Simulation summary

[DFT-HSE06] diffusion of the As interstitial or interstitialcy along the Σ5 (210)[001] symmetric tilt grain boundary in diamond-cubic Si, q = 0 (remark: not checked against measurements): segregation energy from the same defect in bulk Si (negative if bound) = -1.77 eV